Mg on Hf's site in a stack of amorphous HfO2 between TiN(001) electrodes with 5.2 more O per nm², 3.1 Å from the electrode's outer plane at interface 1, in the amorphous HfO2, at a site bonded to 1 N + 7 O, 8.6×10¹³ per cm² / LAK (remark: one site in one model; includes a wider rearrangement of the stack; only its sign was checked against measurements) / ΔΦ_e, positive for increasing effective work function 0.14 eV